DFT results

[hybrid DFT (HSE06)] ordered Cd0.25Zn0.75Se0.75Te0.25 (space group Pmm2), +2.4% uniaxial strain along [010], other dimensions held (remark: without LO-TO splitting): highest optical phonon frequency at Γ = 215 cm⁻¹
[HSEsol] PNO (space group I212121), -2% biaxial strain in the (010) plane: theoretical Eg (direct) = 7.121 eV
[DFT (PBEsol)] Y2CF2 (space group P-3m1) (remark: doubtful): average electronic part of the relative permittivity = 7.140, n∞ (orientational average) = 2.672
[rev-vdW-DF2] ZrAuGa (space group P-6m2): theoretical bandgap = 0.0 eV
[PBEsol+D3] Zn6Te5S (space group Cm), +2% biaxial strain in the (001) plane, other dimensions held: theoretical bandgap = 0.5 eV
[DFT (r2SCAN)] Mg2CdS2Se (space group Cmc21) (remark: without LO-TO splitting): highest optical phonon frequency at Γ = 345 cm⁻¹
[PET-OMAD-S (machine-learned potential)] Pb6S5 (space group C2/m), +1% biaxial strain in the (001) plane: cell volume per atom = 27 A^3/atom
[DFT (r2SCAN)] InAl5 (space group P4/mmm): a = 2.939 Å, c = 12.22 Å, ρ = 3.928 g/cm^3, ⟨dNN⟩ = 2.825 Å
[AM05] VCoGe (space group P63/mmc), -0.8% biaxial strain in the (0001) plane (remark: doubtful: the average over energy may be far from the value at the Fermi level itself, and can even change the other way): DOS near EF (about ±0.2 eV) = 1.048 states/eV per atom
[DFT-LDA] CaBi2O6 (space group P-31m): orientationally averaged effective hole mass (harmonic average) = 3.319 m_0
[PET-OMat-S (machine-learned potential)] TiPtSi (space group P63mc): lowest optical phonon frequency at Γ (imaginary shown as negative) = 85.81 cm⁻¹
[hybrid DFT (HSE06)] Sc2S3 (space group C2/m): theoretical Eg (direct) = 2.538 eV; vs expt.: Sc2S3 (Fddd): band gap 2.8 eV